Computed values

At the PBE+D3(BJ) level, PbSnBi$_2$ [R3m] shows a mean density of states in a window of roughly ±0.2 eV centred on E$_F$ of 0.343 states/eV per atom and a Fermi velocity averaged over the Fermi surface of 3.440 10⁵ m/s.

At the DFT (PBE) level, Pt$_4$PdNi$_3$Si$_8$ [Pm] ((001) biaxial strain, ε$_∥$ = -2.4%, ε$_⊥$ = 0) shows a mean density of states in a window of roughly ±0.4 eV centred on E$_F$ of 0.250 states/eV per atom.

According to PET-OMat-S (machine-learned potential), ordered Ga$_{0.5}$Al$_{0.5}$N [P3m1] (ordered, space group P3m1, 50% unlike pairs) has an energy difference ΔE with respect to the P3m1 arrangement having 33% dissimilar-atom pairs of 0.521 meV/atom.

At the SevenNet-l3i5 (machine-learned potential) level, Cr$_4$ZnSnC$_2$ [P$\bar{6}$m2] shows an arithmetic mean of the Voigt and Reuss shear moduli of 53.27 GPa, a Young's modulus E in the Hill approximation of 143.5 GPa, a C$_{11}$ of 249.2 GPa, a C$_{12}$ of 122.5 GPa, a C$_{13}$ of 106.2 GPa and a C$_{33}$ of 237.6 GPa.

At the r2SCAN meta-GGA level, BaCr2Al2O7 [Cmcm] shows a maximum local spin moment of 2.890 μB.

According to DFT (PBEsol), NiMn$_2$S$_4$ [Fd$\bar{3}$m] (cell parameters taken from NiCo$_2$S$_4$) has a mean NN distance of 2.124 Å and an average distance from the Mn site to its 6 nearest neighbors of 2.253 Å.

At the r2SCAN meta-GGA level, B2 CsBr (1 GPa) shows a cell length a of 4.246 Å, a density ρ of 4.617 g/cm³, a mean NN distance of 3.677 Å, a shortest Cs nearest-neighbour distance of 3.677 Å, a distance from Cs to its farthest first-shell neighbor of 3.677 Å and a ΔV/V of -5.418 %. Experimentally, CsBr (CsCl type, Pm-3m) at ambient pressure has a = 4.296 Å and a density of 4.44 g/cm³ (293 K).

According to PET-OMat-S (machine-learned potential), Mg$_2$PdZn [P4/mmm] (uniaxial [001] strain of +1%) has a V/N of 17.0 Å3/atom.

According to DFT (PBE), CsTlF2 [P4/mmm] (on the lattice of CsKF2) has a calculated band gap of 3.14 eV.

According to DFT (PBE), ordered GeS$_{0.5}$Te$_{0.5}$ [Pm] has a m$_e$* of 0.24 m_0.

At the r2SCAN meta-GGA level, ordered Sn$_{0.25}$Si$_{0.75}$ [P$\bar{4}$m2] (-1.5% biaxial strain parallel to (001)) shows a V/N of 22.9 Å3/atom.

According to DFT-LDA, Sr$_2$TiFeO$_6$ [Fm$\bar{3}$m] (remark: doubtful) has a mean density of states in a window of roughly ±0.2 eV centred on E$_F$ of 0.349 states/eV per atom, a spin polarization ratio near the Fermi energy of -89.22 % and a maximum local spin moment of 1.710 μB.